First-principles data

Q: What does r²SCAN+U give for Mg15Ni16PdO32 [I4/mmm]?
A: The E_f is -2.0 eV per atom.

Task: estimate the r²SCAN+rVV10 result for tellurium(VI) fluoride [No. 148].
Answer: cell volume per atom 14 Å³ per atom

Q: What does r²SCAN give for the (0 1 0) surface of CdNiGe₂O₆ [No. 15]?
A: The surface energy σ is 0.8 J/m².

Task: estimate the r²SCAN result for Sc4Mo12N21 [P-62m].
Answer: cell volume per atom 10 Å³ per atom

Q: What does r²SCAN give for hafnium silicon telluride [No. 129]?
A: The D_calc is 8.04 g cm⁻³, the E_compound − E_competing phases is -9 meV/atom, the E_coh is 5.23 eV per atom and the electronic DOS g(EF) is 0.21 per eV per atom.
In the lab, it shows a density of 8.47 g/cm³ (calculated from lattice parameters).

Task: estimate the G₀W₀@r²SCAN result for HoMoO4Cl [C2/m] (remark: 4f levels left out).
Answer: G0W0-corrected r2SCAN minimum direct band gap 5.74 eV and minimum direct gap minus fundamental gap from G0W0 on top of r2SCAN 0.32 eV

Task: estimate the r²SCAN result for Co₂₄Zn₇GaN₆ [No. 166].
Answer: cell volume per atom 11 Å³ per atom

Task: estimate the HSE06 result for francium oxide [No. 225].
Answer: calculated minimum vertical gap between the valence and conduction bands 2.78 eV and calculated SOC-corrected band gap 1.89 eV

Q: What does r²SCAN give for Fe₂Pt₃Al [No. 164]?
A: The cell volume per atom is 14 Å³ per atom.

Q: What does r²SCAN give for Dy6Ni16Al7 [Fm-3m] (remark: 4f moments left out)?
A: The magnetic moment is 0.0 Bohr magnetons per atom.

Task: estimate the HSE06 result for KSrCaNF₂ [No. 160].
Answer: calculated energy gap 2.7 eV

Q: What does r²SCAN give for scandium orthoaluminate perovskite?
A: The magnetic moment is 0.0 Bohr magnetons per atom.

Q: What does r²SCAN+D4 give for the (1 0 1) surface of As₂Se₂S [No. 62]?
A: The surface energy σ is 0.2 J/m².

Q: What does r²SCAN give for a neutral O-site vacancy in Ba₂PbSi₂O₆(SO₄) [No. 62] (oxygen chemical potential at its upper limit)?
A: The ΔEf is 3.1 eV.

Task: estimate the r²SCAN+U result for CaNiO₃ [No. 182].
Answer: D_calc 4.00 g cm⁻³ and E_compound − E_competing phases 11 meV/atom

Q: What does r²SCAN give for Hf₂₃Sn₁₂ [No. 189] (NSP calculation)?
A: The E_f is -0.3 eV per atom.

Task: estimate the SCAN result for Ba6LaO7 [I4/mmm].
Answer: cell volume per atom 21 Å³ per atom

Task: estimate the r²SCAN result for Y₃AlN [No. 221].
Answer: K0 93 GPa

Task: estimate the r²SCAN result for PbBe3ScAlO7 [Cmc21].
Answer: cell volume per atom 10 Å³ per atom

Task: estimate the r²SCAN result for Ni₁₂Zn₄C₃ [No. 229].
Answer: E_f -0.1 eV per atom

Task: estimate the band alignment (HSE06, as a correction to r²SCAN+rVV10) result for the (1 3 0) surface of BaCuScTe₃ [No. 63] (against: TiO2) (remark: about 0.9 eV less on a face of like energy).
Answer: HSE06 electron injection barrier from rutile TiO₂ at the most stable facet 1.68 eV

Task: estimate the HSE06 result for MnTiO4 [P21/c].
Answer: cell volume per atom 10 Å³ per atom

Task: estimate the PBEsol result for the (0001) surface of Zr₄SnB₂N₂ [No. 186].
Answer: surface energy σ 2.0 J/m²

Q: What does r²SCAN+U+rVV10 give for the (1 0 0) surface of Rb₂Cu₃O₄ [No. 12]?
A: The ionisation energy is 1.4 eV.